| formula | system | functional | remark | thermochemical threshold E$_{th}$(0 K) [eV] |
|---|---|---|---|---|
| gas-phase electron-impact dissociative ionization P(CF$_3$) + e⁻ → CF$_3$⁺ + P + 2e⁻ | - | B2GP-PLYP-D3(BJ)//ωB97X-D3(BJ) | not checked against measurements | 11.60 |
| gas-phase dissociative ionization e⁻ + Co(C2Me2)(CO)(NO) → Co(CO)(NO) + MeC≡CMe⁺ + 2 e⁻ | C2Me2: 2-butyne | PBE0-D3(BJ)//ωB97X-D3(BJ) | not checked against measurements | 10.83 |
| gas-phase dissociative ionization e⁻ + Hf(NHMe)(OMe)3 → Hf(NHMe)(OMe)2 + OCH3⁺ (rearranged) + 2 e⁻ | - | PBE0-D3(BJ)//ωB97X-D3(BJ) | not checked against measurements | 12.25 |
| gas-phase dissociative ionization e⁻ + Si(OH)(OEt) → Si(OH)⁺ + OEt + 2 e⁻ | - | B2GP-PLYP-D3(BJ)//ωB97X-D3(BJ) | not checked against measurements; a structure keeps a stray imaginary mode | 11.39 |